Calculated properties

| Crystal | Space group | Case | Method | Result |
|---|---|---|---|---|
| SrTa2O6 | C2/m | - | PBEsol | incompressibility 100 GPa |
| Mg4Pd2GaAl(11-20) slab | P-6m2 | 6.6 Å thick layer | PBEsol | WF 4.05 eV |